Calculated properties

[HSE06 on r2SCAN geometries] melt-quenched amorphous InGaZnO4 (quench rate 3 K/ps), In atom (bonded to 6 O at 2.07 to 2.38 Å), non-defective cell, melt-quench realization 3 (remark: such values missed their lab check, which had only other elements; a learned potential made the glass): ¹¹⁵In quadrupolar coupling constant C_Q = -102 MHz
[HSE06 on r2SCAN geometries] amorphous In2O3, In atom (bonded to 5 O; 3.85 Å from the defect) at an O vacancy (charge 0; the missing O was bonded to 3 In; nearest metals In at 1.5 Å, In at 2.0 Å, In at 2.3 Å, In at 3.4 Å and In at 3.6 Å) (remark: such values missed their lab check, which had only other elements; a learned potential made the glass; it may ionize in a larger cell): ¹¹⁵In quadrupolar coupling constant C_Q = -283 MHz